Simulation summary

SrCaGe(100) (Pnma) on a MgO(100) (Fm-3m) substrate; r2SCAN+rVV10 with HSE06 band edges; valence offset (film less substrate) 4.56 eV; conduction offset (film less substrate) -1.28 eV